{"compound": "MgSiF6 (magnesium fluosilicate)", "space_group": "R-3", "method": "DFT (r2SCAN)", "ε_∞": 1.89, "lowest zone-center optical phonon frequency [cm-1]": 109, "highest Γ-point phonon frequency including LO–TO splitting [cm-1]": 863}
{"compound": "K3LuSi2O8H2", "space_group": "P-1", "method": "DFT (r2SCAN)", "mean linear thermal expansion coefficient at room temperature within the full quasi-harmonic approximation (r2SCAN) [ppm/K]": 16.3, "proportion of the positive part of the thermal expansion coefficient α at room temperature cancelled by phonons with Grüneisen parameter γ < 0, from the r2SCAN functional [%]": 2, "mean linear CTE mismatch with 17 × 10⁻⁶/K at room temperature (r2SCAN) [ppm/K]": 2.2}
{"compound": "Ac3Cu2Ge4", "space_group": "C2/m", "method": "DFT (r2SCAN)", "magnetization M [μB per atom]": 0.00}
{"compound": "RbCu3S2", "space_group": "C2/m", "method": "r²SCAN+rVV10", "electron effective mass for density of states calculations [m_0]": 0.30, "electron effective mass in the lightest direction [m_0]": 0.27, "electron effective mass in the heaviest direction [m_0]": 0.35, "splitting between the lowest and next conduction bands at the conduction band minimum [eV]": 0.73, "hole density-of-states effective mass [m_0]": 3.13, "smallest principal effective mass of holes [m_0]": 0.29}
{"compound": "orthorhombic zinc tin nitride", "space_group": "Pna2_1", "system": "temperature: 300", "method": "Boltzmann equation in PET-MAD, on a structure that the potential relaxed and DFT didn't", "average κ_L at room temperature (MLIP, BTE) [W/(m·K)]": 45.96, "κ_ph at room temperature along the most thermally conductive direction, from the BTE using a machine learning potential (MLP) [W/(m·K)]": 48.24, "lattice thermal conductivity along the least conductive direction at room temperature (BTE, machine-learned potential) [W/(m·K)]": 43.14, "κ_ph anisotropy ratio (max/min, 300 K, MLFF + BTE)": 1.12, "mean lattice contribution to the thermal conductivity at room temperature with all elements monoisotopic (Boltzmann equation, machine-learnt potential) [W/(m·K)]": 52.92, "mean relative phonon linewidth at room temperature (BTE, machine-learning potential) [%]": 0.5}
{"compound": "Pa3NaO8", "space_group": "I4/mmm", "method": "r²SCAN+rVV10", "E_form [eV atom⁻¹]": -3.75}
{"compound": "Ba2P7Br", "space_group": "P2_1/m", "method": "Boltzmann equation in r²SCAN+rVV10", "average lattice thermal conductivity at room temperature from the Boltzmann transport equation with r2SCAN [W/(m·K)]": 1.18}
{"compound": "NbCl4 (niobium(IV) chloride)", "space_group": "C2/m", "method": "DFT (r2SCAN)", "ε_∞": 4.31}
{"compound": "InTaSe2", "space_group": "P-6m2", "method": "r²SCAN+rVV10", "mean atomic volume [A^3/atom]": 23.4}
{"compound": "CdAuCa", "space_group": "Pnma", "method": "DFT (r2SCAN)", "solar absorptivity of a planar surface [%]": 33, "−ε_1/ε_2 at 633 nm": 0.32, "optical reflectance for 633 nm light [%]": 56, "visible light transmittance of a film 10 nm thick [%]": 27}
{"compound": "YLaAs4", "space_group": "Cc", "method": "r²SCAN+rVV10", "magnetization M [μB per atom]": 0.00}
{"compound": "BaCuScTe3", "space_group": "Cmcm", "method": "DFT (r2SCAN)", "mean atomic volume [A^3/atom]": 29.6}
{"compound": "HgCs4C16", "space_group": "P-3m1", "system": "wavelength: 633, thickness: 10", "method": "DFT (PBEsol)", "difference in reflectivity between polarization directions at a wavelength of 633 nm [points]": 34, "CIELAB a* − b*": 2}
{"compound": "ZnNi2Zr", "space_group": "P6_3/mmc", "method": "DFT (PBEsol)", "magnetization M [μB per atom]": 0.00}
{"compound": "AuI2Br", "space_group": "P-421m", "system": "no spin", "method": "r²SCAN+rVV10", "E_form [eV atom⁻¹]": -0.07}
{"compound": "PdLaO2Cl", "space_group": "Pnma", "method": "DFT (r2SCAN)", "mass per unit volume [g/cm³]": 5.86, "energy of cohesion [eV atom⁻¹]": 5.00}
{"compound": "TaCuNa2O4", "space_group": "P2/c", "method": "DFT (r2SCAN)", "bulk elastic modulus [GPa]": 59}
{"compound": "In5Y2Ge", "space_group": "Pmmm", "method": "DFT (r2SCAN)", "mass per unit volume [g/cm³]": 7.18, "decomposition energy (negative if stable) [meV per atom]": 25, "Fermi-level density of states [per eV per atom]": 0.44}
{"compound": "La3CuGe2", "space_group": "Pnma", "method": "DFT (r2SCAN)", "RMS Fermi velocity v_F,rms [10⁵ m/s]": 2.26}
{"compound": "Rb6Te2O3F2", "space_group": "R3m", "method": "DFT (r2SCAN)", "magnetization M [μB per atom]": 0.00}
{"compound": "AlCd2Cl5", "space_group": "P1", "method": "r²SCAN+rVV10", "mean atomic volume [A^3/atom]": 26.4}
{"compound": "Ba3Co(CN)3", "space_group": "P63/m", "system": "temperature: 300", "method": "Boltzmann equation in PET-OMat, on a structure that the potential relaxed and DFT didn't", "average κ_L at room temperature (MLIP, BTE) [W/(m·K)]": 2.39, "κ_ph at room temperature along the most thermally conductive direction, from the BTE using a machine learning potential (MLP) [W/(m·K)]": 3.44, "lattice thermal conductivity along the least conductive direction at room temperature (BTE, machine-learned potential) [W/(m·K)]": 1.86, "κ_ph anisotropy ratio (max/min, 300 K, MLFF + BTE)": 1.84, "mean lattice contribution to the thermal conductivity at room temperature with all elements monoisotopic (Boltzmann equation, machine-learnt potential) [W/(m·K)]": 2.40, "mean relative phonon linewidth at room temperature (BTE, machine-learning potential) [%]": 4.8}
{"compound": "ZrGeO4 (zirconium orthogermanate)", "space_group": "I4_1/a", "method": "r²SCAN+rVV10", "electron effective mass for density of states calculations [m_0]": 3.83, "electron effective mass in the lightest direction [m_0]": 0.92, "electron effective mass in the heaviest direction [m_0]": 3.65, "splitting between the lowest and next conduction bands at the conduction band minimum [eV]": 0.51, "hole density-of-states effective mass [m_0]": 9.45, "smallest principal effective mass of holes [m_0]": 2.29}
{"compound": "Ag3Mg4NaSb4", "space_group": "P-42m", "system": "temperature: 300", "method": "Boltzmann equation in PET-MAD, on a structure that the potential relaxed and DFT didn't", "average κ_L at room temperature (MLIP, BTE) [W/(m·K)]": 0.83, "κ_ph at room temperature along the most thermally conductive direction, from the BTE using a machine learning potential (MLP) [W/(m·K)]": 0.84, "lattice thermal conductivity along the least conductive direction at room temperature (BTE, machine-learned potential) [W/(m·K)]": 0.82, "κ_ph anisotropy ratio (max/min, 300 K, MLFF + BTE)": 1.02, "mean lattice contribution to the thermal conductivity at room temperature with all elements monoisotopic (Boltzmann equation, machine-learnt potential) [W/(m·K)]": 0.83, "mean relative phonon linewidth at room temperature (BTE, machine-learning potential) [%]": 6.7}